Task: estimate the r²SCAN+rVV10 result for a Si atom (bonded to 3 C and Cl) of intact adsorbed SiMe3Cl on W(110) (clean surface) (coverage 0.88 × 10¹⁴ cm⁻²) (remark: at best metastable, as a reacted form is lower).
Answer: length of the shortest silicon–carbon bond 1.85 Å, longest Si–C bond length 1.86 Å, Si–Cl bond length 2.15 Å and height above the topmost non-hydrogen atom of the adsorbate-free surface 4.0 Å

Task: estimate the r²SCAN+rVV10 result for perovskite SrTiO₃ with 1 Sr replaced by La and 1 Ti by Al in a supercell of 4 formula units (lowest-energy ordering found, film strained +2% biaxially in the (001) plane, symmetry P1, pseudocubic axes chosen so that a ≤ b) (remark: not checked against measurements; functionals disagree on how polar it is; for one orientation of the dopants; the cell is polar, so this may be a frozen ferroelectric's response; omits the quantum motion that keeps real SrTiO3 non-polar; includes local shifts around the defects).
Answer: ionic polarization calculated from formal charges 8.5 μC/cm²

Q: What does PBEsol give for Mn substituting for Ni at the Σ5 (310)[001] symmetric tilt grain boundary in CsCl-type NiAl (one solute atom per 0.78 nm²) (remark: not checked against measurements)?
A: The E_seg,min (from a substitutional site in bulk NiAl, negative if bound) is -0.43 eV.

Q: What does scalar-relativistic PBE0 give for an isolated pair of neutral Na and Ta atoms (lowest electronic state found, relative to the separate atoms) (remark: not checked against measurements; lacks spin-orbit coupling, which matters here)?
A: The energy relative to the separated atoms at R = 1.5 Å is 12.23 eV, the energy relative to the separated atoms at R = 1.6 Å is 8.410 eV, the energy relative to the separated atoms at R = 1.8 Å is 4.179 eV, the energy relative to the separated atoms at R = 2 Å is 2.076 eV, the energy relative to the separated atoms at R = 2.2 Å is 0.723 eV and the energy relative to the separated atoms at R = 2.4 Å is -0.063 eV.

Q: What does HSE06 on r²SCAN geometries give for an In atom (with a share of the trapped electrons; neighbours O at 2.11, 2.14, 2.26 and 2.35 Å; H at 2.25 Å; nearest metal In at 2.90 Å; 1.99 Å from the defect) at an O vacancy holding one H (charge -1; as H on metal; the missing O was bonded to 4 In; nearest metals In at 1.8 Å, In at 2.0 Å, In at 2.6 Å, In at 2.8 Å and In at 3.4 Å) in amorphous In-Ga-Zn-O (In:Ga:Zn = 4:1:1) (remark: such values missed their lab check, which had only other elements; a learned potential made the glass; it may ionize in a larger cell; metals trap two of the electrons, and in HSE06 such forms are almost never as stable as charge +1; the sign means little, as η is near 1)?
A: The indium-115 quadrupolar coupling C_Q is 117 MHz and the electric-field-gradient (EFG) asymmetry η is 0.96.

Task: estimate the r²SCAN on r²SCAN+rVV10 geometries result for intact adsorbed Hf(OMe)4 on non-crystalline HfO₂ carrying 6.7 OH per nm² of surface (coverage 0.84 × 10¹⁴ cm⁻²) (remark: one small patch, and a learned potential made the glass).
Answer: adsorbate-induced VL shift vs. the surface before adsorption -0.18 eV

Task: estimate the PBEsol result for Mo_2 cluster on β-Si₃N₄(101̄0) with 4.5 NH₂ and 4.5 NH groups per nm² (minimum-energy configuration found, non-reacted with the surface) (remark: the same calculation in r2SCAN+rVV10 missed its lab check; may include a change of the surface itself).
Answer: E/atom above the bulk metal 3.92 eV and Eb/n relative to isolated gas-phase atoms (positive = bound) 3.20 eV

Q: What does PBEsol give for 2D NbOCl₂ (monolayer, NbOI₂ prototype) (at +4% strain along the metal-oxygen chain axis with the other axis held, relaxed from a polar start) (remark: the same calculation in r2SCAN+rVV10 missed its lab check)?
A: The polar displacement of the metals along the metal-oxygen chain axis is 0.234 Å.